Computed values

| compound | symmetry | case | theory | disordering temperature by a learned potential's cluster expansion [K] | temperature of full disorder by a learned potential's cluster expansion [K] | share of antisites at 1000 K by a learned potential's cluster expansion [%] | ordering energy by a learned potential's cluster expansion [meV per atom] |
|---|---|---|---|---|---|---|---|
| GaSnSbO₆ | #102 | pair: Sb Sn | PET-MAD, in a cluster expansion on structures that the potential relaxed and DFT didn't | 720 | 760 | 50 | 13 |